Calculated properties

We ran harmonic transition-state theory on RPBE//rev-vdW-DF2 on the reaction Rh(C2H4)2(Cp)* → Rh(C2H4)(Cp)* + C2H4* on Rh(111) precovered with 5.1 H per nm² (lateral cell area: 1.57 nm²) (remark: a lower path, on which other bonds change too, may exist; only an estimate, as no saddle converged; may be too fast, as any rise to the separated fragments isn't counted; the reactant is unbound in this method, so this means little) and found that its log10 of the forward rate constant in s⁻¹ (200 °C) is 6.0, its log10 of the forward rate constant in s⁻¹ (300 °C) is 7.6 and its log10 of the forward rate constant in s⁻¹ (400 °C) is 8.8.
We ran harmonic transition-state theory on RPBE//rev-vdW-DF2 on CH2CHCH2* → CH2CCH2* + H* on Mo(321) and found that its log10 of the forward rate constant in s⁻¹ (200 °C) is 1.2, its log10 of the forward rate constant in s⁻¹ (300 °C) is 3.2, its log10 of the forward rate constant in s⁻¹ (400 °C) is 4.7 and its log10 of the backward rate constant in s⁻¹ (300 °C, per site at unit coverages) is 4.1.
When CH2C(C)C(C)CH* dissociation into CH2CC* and CHCC* on Ru(10-11) is calculated with harmonic transition-state theory on RPBE//rev-vdW-DF2, the log10 of the forward rate constant in s⁻¹ (200 °C) is 5.0, the log10 of the forward rate constant in s⁻¹ (300 °C) is 6.5, the log10 of the forward rate constant in s⁻¹ (400 °C) is 7.6 and the log10 of the backward rate constant in s⁻¹ (300 °C, per site at unit coverages) is 2.9.
We ran harmonic transition-state theory on optB88-vdW//rev-vdW-DF2 on the surface reaction CH3C(O)O* + O* ⟶ CH2C(O)O* + OH* on the Ir(111) slab (remark: the same calculation in rev-vdW-DF2 missed its lab check on barriers) and found that its log10 of the forward rate constant in s⁻¹ (200 °C, per site at unit coverages) is -6.0, its log10 of the forward rate constant in s⁻¹ (300 °C, per site at unit coverages) is -2.8, its log10 of the forward rate constant in s⁻¹ (400 °C, per site at unit coverages) is -0.6 and its log10 of the backward rate constant in s⁻¹ (300 °C, per site at unit coverages) is 4.5.